Computed values

Task: estimate the HISS result for Pd3S (Cmcm) (+1.5% uniaxial strain along [100]).
Answer: density of states within about 0.2 eV of the Fermi level 0.171 states/eV per atom

Task: estimate the LAK result for MnP-type IrSi (+1.5% uniaxial strain along [010]).
Answer: density of states within about 0.2 eV of the Fermi level 0.441 states/eV per atom

Task: estimate the r²SCAN result for trigonal Sc2GeTe (P3m1, trigonal).
Answer: density of states within about 0.2 eV of the Fermi level 0.454 states/eV per atom

Task: estimate the r²SCAN+D3(BJ) result for 1T-TiTe2 (P-3m1) (-0.5% uniaxial strain along [11-20]).
Answer: density of states within about 0.2 eV of the Fermi level 0.423 states/eV per atom, mean Fermi velocity 4.068 10⁵ m/s, energy relative to the unstrained cell 0.143 meV/atom and uniaxial stress, positive in tension -0.351 GPa